Computed values

Compound, Space group, System, Method, Remark, Result, experiment
alpha-cristobalite SiO2 (101) surface carrying 4.9 × 10¹⁴ single silanols/cm², -, "band of the symmetric Si-C stretch of CH3 bonded to Si (one mode per cell) at the reacting site after the step O-H* + SiMe3(NEt2) → O-SiMe2(NEt2)* + CH4, 1.6 nm² cell", PBEsol, "not checked against measurements; the product may have lower forms; less sure, as it couples to atoms that were held", IR band intensity per simulation cell (electric field along the surface normal) 1.7 km/mol, -
AlAs (F-43m) with Be on 6.25% of the Al sites (1.4×10²¹ cm⁻³), -, "periodic array of neutral dopants, at the undoped r2SCAN lattice, no spin-orbit coupling", TASK on r²SCAN geometries, the same calculation in HSE06 missed its lab check, calculated E_g(charged) − E_g(neutral) for the undoped host with as many holes in jellium 0.056 eV; conductivity effective mass of the undoped host with an equal hole concentration in jellium 0.579 m_0; bare plasma frequency ω_p of the pristine host at equal hole density in a uniform neutralising background 1.80 eV, -
H-terminated Ge(110) (one H per top Ge atom) with 8.8 H per nm² replaced by Cl, -, "removal of one surface atom as GeCl(g), 1.36 nm² cell", RPBE//r²SCAN+rVV10, not checked against measurements; an upper bound, "ΔE_removal at the most favorable site found, with any ligands drawn from the surface 1.72 eV", -
ZrI3 adsorbed on Al-terminated D023-ZrAl3(110), -, -, RPBE//rev-vdW-DF2, the same calculation in rev-vdW-DF2 missed its lab check, "adsorption energy (negative values indicate binding) -2.20 eV; formation energy with Zr(s), HI(g) and H2(g) as reference states -4.82 eV", -
Pb2ZrTiO6 (lead zirconate titanate 50/50), R3m, Ru on the Zr site (Ru_Zr), DD-RSH-CAM, less sure for a partly filled d or f shell, charge-state transition level (+2/+1) referenced to the VBM 0.41 eV; charge-state transition level (+2/+1) under the CBM 4.00 eV; charge-state transition level (+1/0) referenced to the VBM 1.74 eV; charge-state transition level (+1/0) under the CBM 2.68 eV; charge-state transition level (0/-1) referenced to the VBM 2.23 eV; charge-state transition level (0/-1) under the CBM 2.18 eV, -
bare Ru(0001) surface, -, "band of the bend of CH bonded to two C, Pt and Ru (mixed with the C-C stretch of CH bonded to two C, Pt and Ru; the 5th highest in wavenumber of 8 such; 2 modes per cell) at the reacting site after the step Pt(MeCp)Me3 → C9H15Pt* + H* (Pt(MeCp)Me3 dissociates at a C-H bond of the ring's methyl), 1.0 nm² cell", r²SCAN+rVV10, the product may have lower forms, share of the assigned vibration in the band 52 %, -
zinc-blende CdTe, F-43m, interstitial Li, HSE06 + a hydrogenic model with r²SCAN's band mass, "a lower state may be missing; spin-orbit coupling matters here, and is left out; this method missed its lab check", charge-state transition level (+1/0) referenced to the VBM 1.56 eV; charge-state transition level (+1/0) under the CBM 0.01 eV, "CdTe (F-43m): defect level below the conduction band = 13.9 meV (for Li, donor, interstitial)"
Si(100)-(2×1):Cl with one Cl on each dimer atom, -, "etch step Cl(g) → Cl (on its neighbour Si), with the surface's Si-Si parted (the first reaction of Cl• near the C-Si back bond of (*Si)2CCl2; once the site has reacted with 1 Cl2; C in place of the reacting Si atom), 1.18 nm² cell", rev-vdW-DF2//r²SCAN+rVV10, r2SCAN+rVV10 missed its lab check on barriers; a lower path may exist; another bond may react more easily; includes the strain of a crowded layer; its electronic state is in doubt; semilocal DFT tends to lower or remove radicals' barriers; the etchant has already bound at the start; the path was followed in a higher electronic state; the saddle may be that of another motion; without the halogen atom's spin-orbit coupling, transition-state energy relative to the separated reactants -0.36 eV, -
reaction Ru(dmbd)(CO)3* → Ru(CH3C(CH2)C(CH2)CH2)(CO)3* + H* on Al-terminated RuAl(100) precovered with 16.1 H per nm², -, "1.61 nm² cell, dmbd: 2,3-dimethylbutadiene", RPBE//rev-vdW-DF2, -, "barrier height from the adsorbed reactant to the transition state 0.89 eV; transition-state energy relative to the gas-phase reactant 0.66 eV; TS energy shift, covered minus clean surface, gas-referenced -0.58 eV", -
corundum (aluminum(III) oxide), -, "Ta interstitial (Ta_i), charge -1, spin 1, about C1 symmetry, nucleus: O with 4 Al at 1.82 to 2.14 Å, 3.23 Å from the atom with the most spin", r²SCAN on HSE06 geometries, this charge is never the stable one; the ground state is unsure; in a test radical the isotropic part was over 25% off the all-electron value, ¹⁷O isotropic hyperfine coupling constant -24.3 MHz; anisotropic ¹⁷O hyperfine coupling constant b (A∥ = a + 2b) -2.52 MHz, -
B at the bcc W Σ13 (510)[001] symmetric tilt boundary, -, one solute atom per 0.77 nm², r2SCAN, this method missed its lab check, "solute trapping energy at the most stable trap site relative to an interstitial site in bulk W, negative if trapped -4.81 eV", -
interstitial O near the interface of SiO2 on 4H-SiC(11-20), -, "7.4 Å into the 4H-SiC from interface 2, bonded to 1 C + 2 Si at charge +2, bonded to 4 Si at charge -2", HSE06, one site in one model; this method missed its lab check, "(+1/0) charge transition level above the VBM of 4H-SiC 0.25 eV; +1/0 charge-transition level with respect to the 4H-SiC CBM, positive below it 2.88 eV; (+1/0) charge transition level above the VBM of amorphous SiO2 2.39 eV; trap depth below the conduction band of amorphous SiO2, +1/0 transition 5.08 eV", -
bare Pd(111), -, "surface Pd atom (bonded to H and 9 Pd; level with the adsorbate-free surface's top heavy atom; one of 5 alike) beside reacted SiH2Cl2 (split into Cl2Si (on Pd) and 2 × H (on Pd)), coverage 0.95 per nm²", RPBE ΔSCF on r²SCAN+rVV10 geometries, "its lab check passed, but had no case like this; other products may be lower", "E_B(Pd 3d5/2) (E_F = 0, calibrated to one experimental line) 335.05 eV; Pd 3d5/2 binding energy shift relative to the substrate peak -0.03 eV", -
IrSi (iridium monosilicide), Pnma, Li on the Ir site (Li_Ir), RPBE on r²SCAN geometries, not checked against measurements, "Li impurity formation energy, referenced to bulk Li and bulk Ir 0.42 eV", -
amorphous In-Ga-Zn oxide (In:Ga:Zn = 3:1:2), -, "Zn atom (bonded to 4 O; 3.99 Å from the defect) at interstitial H (charge -1; as a hydroxyl; nearest metals Ga at 2.3 Å, Zn at 2.6 Å, In at 2.7 Å, Ga at 2.8 Å and In at 2.8 Å)", r2SCAN, "such values missed their lab check; a learned potential made the glass; it may ionize in a larger cell; metals trap two of the electrons, and in HSE06 such forms are almost never as stable as charge +1", ⁶⁷Zn quadrupole coupling C_Q (eQV_zz/h) 13.9 MHz; asymmetry parameter of the nuclear quadrupole interaction 0.51, -
cubic diindium trioxide, -, "H interstitial next to an O interstitial (H_i–O_i), net spin 0 μB at charge +1 and 1 μB at charge 0, in a metastable form at charge +1", HSE06, "a lower electronic state was found; one charge is never the lowest (negative U); one vibration describes it poorly; the host also self-traps holes; such barriers missed their lab check, and real ones can be far lower", "ΔE_b for hole capture, q = 0 (classical, from potential energy curves along the configuration coordinate) 0.30 eV", -